Calculated properties

| compound | system | method | remark | no. of itinerant holes per dopant atom |
|---|---|---|---|---|
| 2H-MoS₂ (space group P63/mmc) doped with 2.3×10²¹ cm⁻³ phosphorus occupying 6.25% of the sulfur sites | bulk layered compound, periodic impurities in the neutral charge state, lattice vectors from r2SCAN+rVV10 before doping, SOC off | r2SCAN on r2SCAN+rVV10 geometries | not checked against measurements | 1 |
| 2H-MoSe₂ (P63/mmc) with a substitutional Ta_Mo density of 5.0×10²⁰ cm⁻³ (3.12% of the Mo sublattice) | bulk layered compound, periodic impurities in the neutral charge state, lattice vectors from r2SCAN+rVV10 before doping, SOC off | TASK on r2SCAN+rVV10 geometries | not checked against measurements | 1 |
| 4H-SiC (P63mc) with B on 0.781% of the Si sites (3.8×10²⁰ cm⁻³) | periodic array of neutral dopants, site beside 4 C (hexagonal), at the undoped r2SCAN lattice, site symmetry 3m, no spin-orbit coupling | LAK on r2SCAN geometries | not checked against measurements; another form is close in energy, and other methods may prefer it | 1 |
| InP (F-43m) with Be on 1.56% of the In sites (3.1×10²⁰ cm⁻³) | periodic array of neutral dopants, at the undoped r2SCAN+rVV10 lattice, no spin-orbit coupling | TASK on r2SCAN geometries | not checked against measurements | 1 |